Calculated properties

## zincblende Ge0.5Si0.5, O replacing Ge, ordered model, charge -1, 1 unpaired electron, O relaxed off the site, like an interstitial beside a vacancy
PBEsol (partly with r2SCAN force constants) + T-matrix results
remark: not checked against measurements; leaves out scattering by the defect's spin or reorientation; from a small supercell, whose images affect the defect strongly; the real, disordered material conducts heat much less well; rough, as an atom is too loosely held to be harmonic; the force constants are rough
lowest-lying phonon scattering resonance frequency, phase-shift derived, sharp or broad: 1.9 THz

## zincblende boron nitride, Ga_i migration, path: the lowest for long-range travel, charge +1
HSE06 results
remark: a rival form or path lies close; not checked against measurements
activation volume for migration (positive when the barrier increases with pressure): 0.2 Å3
strain derivative of the migration barrier for biaxial strain in the (001) plane (tensile positive), minimum over orientations: -76 meV/%
strain derivative of the migration barrier for biaxial strain in the (001) plane (tensile positive), maximum over orientations: 112 meV/%
min. dE_m/dε over orientations (uniaxial stress ∥ [110], tensile ε > 0): -308 meV/%
(∂E_m/∂ε)_max over orientations, uniaxial stress along [110], tension positive: 250 meV/%